Sb diffusing by the vacancy mechanism in orthorhombic dimolybdenum carbide (Mo₂C) (Pbcn) (on the Mo site, paired with a V_Mo, axes a < c < b) was studied in r²SCAN, where its Bader charge of Sb in the lowest-energy configuration equals -0.02 e, its magnetic moment of Sb in the lowest-energy state equals 0 Bohr magnetons, its relaxation volume in the lowest-energy state equals 1.1 Å3, its shortest Sb–Mo interatomic distance in the most stable configuration equals 2.64 Å and its shortest Sb–C interatomic distance in the most stable configuration equals 2.76 Å. Within r²SCAN, Sb diffusing by the vacancy mechanism in cubic hafnium nitride (HfN) (Fm3̄m) (N-site substitutional–vacancy pair, vacancy also on the N site) is found to have a Bader charge of Sb in the lowest-energy configuration of -1.39 e, a magnetic moment of Sb in the lowest-energy state of 0 Bohr magnetons, a relaxation volume in the lowest-energy state of 22.8 Å3, a shortest Sb–Hf interatomic distance in the most stable configuration of 2.55 Å and a shortest Sb–N interatomic distance in the most stable configuration of 3.17 Å. A Sb dopant on a N site (Sb_N) in tetragonal Ti₂CN (I4₁/amd) (alloy with ordered site occupancies) was studied in r²SCAN, where its Sb Bader charge equals -0.72 e, its Sb site moment, m(Sb) equals 0 Bohr magnetons, its relaxation volume equals 22.2 Å3, its minimum Sb-Ti distance equals 2.42 Å, its minimum Sb-C distance equals 3.05 Å and its minimum Sb-N distance equals 3.07 Å. Within r²SCAN, Sb diffusing by the vacancy mechanism in tetragonal Al₃Ru₂ (I4/mmm) (from substitutional Sb on the Ru sublattice plus an Ru vacancy, the most stable pair having Sb on an Al site) is found to have a Q_B(Sb, TS) from Bader charge analysis of -1.16 e, a Sb magnetic moment at the saddle point of 0 Bohr magnetons, a relaxation volume at the saddle point of 15.8 Å3, a closest Sb-Al contact in the saddle-point configuration of 2.72 Å and a closest Sb-Ru contact in the saddle-point configuration of 2.80 Å. Within r²SCAN, Sb diffusing by the vacancy mechanism in cubic nickel monoaluminide (NiAl) (Pm3̄m) (Al-site substitutional–vacancy pair, vacancy also on the Al site) is found to have a Q_B(Sb, TS) from Bader charge analysis of -0.08 e, a Sb magnetic moment at the saddle point of 0 Bohr magnetons, a relaxation volume at the saddle point of 7.5 Å3, a closest Sb-Ni contact in the saddle-point configuration of 2.51 Å and a closest Sb-Al contact in the saddle-point configuration of 2.90 Å. Within r²SCAN, Sb on Zr's site in amorphous Cu50Zr50 (mean over sites) (remark: a learned potential made the glass) is found to have a q_Bader(Sb) of -0.80 e, a Bader volume of Sb of 25.7 Å3, a magnetic moment of the antimony atom, m(Sb) of 0 Bohr magnetons and a shortest Sb–X distance (X = any atom) of 2.71 Å. A Sb dopant on a Si site (Sb_Si) in hexagonal tantalum disilicide (TaSi₂) (P6₂22) was studied in r²SCAN, where its Sb Bader charge equals -0.44 e, its Sb site moment, m(Sb) equals 0 Bohr magnetons, its relaxation volume equals 9.2 Å3, its minimum Sb-Ta distance equals 2.68 Å and its minimum Sb-Si distance equals 2.69 Å.